First-principles data

gaseous RuO2Br⁺, triplet, cation of: bromodioxoruthenium; PBE0-D3(BJ)//ωB97X-D3(BJ) (remark: the singlet is spin-contaminated, so the true gap may differ much; a ground state's spin is unsure); ΔE_elec(singlet − triplet) 0.03 eV
gaseous TiI3⁻, triplet, anion of: titanium triiodide; PBE0-D3(BJ)//ωB97X-D3(BJ) (remark: the singlet is spin-contaminated, so the true gap is probably about twice this); ΔE_elec(singlet − triplet) 0.37 eV
gaseous MoCl4(OEt)⁻, triplet, anion of: tetrachloro(ethoxo)molybdenum; r2SCAN-D4//ωB97X-D3(BJ) (remark: the singlet is spin-contaminated, so the true gap is probably about twice this); ΔE_elec(singlet − triplet) 0.38 eV
gaseous RuH2Cl⁻, triplet, anion of: chlorodihydridoruthenium; ωB97M-V//ωB97X-D3(BJ) (remark: the singlet is spin-contaminated, so the true gap is probably about twice this); ΔE_elec(singlet − triplet) 0.40 eV
gaseous NFCl⁻, triplet, in loosely held pieces, anion of: chlorofluoronitrogen; PBE0-D3(BJ)//ωB97X-D3(BJ) (remark: a ground state's spin is unsure); ΔE_elec(singlet − triplet) 0.24 eV
gaseous V(O)H, name: hydridooxovanadium; r2SCAN-D4//ωB97X-D3(BJ) (remark: the singlet is spin-contaminated, so the true gap is probably about twice this); ΔE_elec(singlet − triplet) 0.26 eV
gaseous Ti(NH2)⁺, triplet, cation of: amidotitanium; ωB97M-V//ωB97X-D3(BJ) (remark: the singlet is spin-contaminated, so the true gap is probably about twice this); ΔE_elec(singlet − triplet) 0.42 eV
gaseous WCl2(OH)⁺, triplet, cation of: dichloro(hydroxo)tungsten; PBE0-D3(BJ)//ωB97X-D3(BJ) (remark: the singlet is spin-contaminated, so the true gap may differ much; a ground state's spin is unsure); ΔE_elec(singlet − triplet) 0.13 eV
gaseous Nb(O)Me, name: methyloxoniobium; ωB97M-V//ωB97X-D3(BJ) (remark: the singlet is spin-contaminated, so the true gap is probably about twice this); ΔE_elec(singlet − triplet) 0.26 eV
gaseous ZrCpMe, name: (cyclopentadienyl)(methyl)zirconium; ωB97M-V//ωB97X-D3(BJ) (remark: the singlet is spin-contaminated, so the true gap is probably about twice this); ΔE_elec(singlet − triplet) 0.10 eV
gaseous Ta(OMe)2⁺, triplet, cation of: dimethoxotantalum; r2SCAN-D4//ωB97X-D3(BJ) (remark: the singlet is spin-contaminated, so the true gap may differ much; a ground state's spin is unsure); ΔE_elec(singlet − triplet) 0.02 eV
gaseous WH5⁺, triplet, rearranged, cation of: tungsten pentahydride; PBE0-D3(BJ)//ωB97X-D3(BJ); ΔE_elec(singlet − triplet) 0.25 eV
gaseous Sn(tBu)⁻, triplet, anion of: (tert-butyl)tin; r2SCAN-D4//ωB97X-D3(BJ) (remark: the singlet is spin-contaminated, so the true gap is probably about twice this); ΔE_elec(singlet − triplet) 0.20 eV
gaseous TaEtCl⁻, triplet, anion of: chloro(ethyl)tantalum; PBE0-D3(BJ)//ωB97X-D3(BJ) (remark: the singlet is spin-contaminated, so the true gap is probably about twice this; a ground state's spin is unsure); ΔE_elec(singlet − triplet) 0.09 eV
gaseous BO2⁺, triplet, cation of: boron dioxide; ωB97M-V//ωB97X-D3(BJ) (remark: the singlet is spin-contaminated, so the true gap is probably about twice this); ΔE_elec(singlet − triplet) 0.20 eV
gaseous RhCp(CNMe), name: (cyclopentadienyl)(methyl isocyanide)rhodium; B2GP-PLYP-D3(BJ)//ωB97X-D3(BJ) (remark: the singlet is spin-contaminated, so the true gap may differ much; a ground state's spin is unsure); ΔE_elec(singlet − triplet) 0.00 eV
gaseous WFCl2⁺, triplet, cation of: dichlorofluorotungsten; B2GP-PLYP-D3(BJ)//ωB97X-D3(BJ) (remark: the singlet is spin-contaminated, so the true gap may differ much; a ground state's spin is unsure); ΔE_elec(singlet − triplet) 0.08 eV
gaseous ZrEtCl, name: chloro(ethyl)zirconium; PBE0-D3(BJ)//ωB97X-D3(BJ) (remark: the singlet is spin-contaminated, so the true gap may differ much; a ground state's spin is unsure); ΔE_elec(singlet − triplet) 0.17 eV
gaseous NbBr2⁺, triplet, cation of: niobium dibromide; ωB97M-V//ωB97X-D3(BJ) (remark: the singlet is spin-contaminated, so the true gap is probably about twice this); ΔE_elec(singlet − triplet) 0.33 eV
gaseous WCl4(NH2)⁻, triplet, anion of: amidotetrachlorotungsten; B2GP-PLYP-D3(BJ)//ωB97X-D3(BJ) (remark: the singlet is spin-contaminated, so the true gap is probably about twice this); ΔE_elec(singlet − triplet) 0.34 eV
gaseous Ti(NEt2)2, name: bis(diethylamido)titanium; PBE0-D3(BJ)//ωB97X-D3(BJ) (remark: the singlet is spin-contaminated, so the true gap is probably about twice this); ΔE_elec(singlet − triplet) 0.35 eV
gaseous RhS⁻, triplet, anion of: rhodium monosulfide; r2SCAN-D4//ωB97X-D3(BJ) (remark: the singlet is spin-contaminated, so the true gap is probably about twice this); ΔE_elec(singlet − triplet) 0.25 eV
gaseous ZrBr3⁻, triplet, anion of: zirconium tribromide; B2GP-PLYP-D3(BJ)//ωB97X-D3(BJ) (remark: the singlet is spin-contaminated, so the true gap may differ much; a ground state's spin is unsure); ΔE_elec(singlet − triplet) 0.03 eV
gaseous PtOCl⁻, triplet, anion of: chlorooxoplatinum; PBE0-D3(BJ)//ωB97X-D3(BJ) (remark: the singlet is spin-contaminated, so the true gap is probably about twice this); ΔE_elec(singlet − triplet) 0.31 eV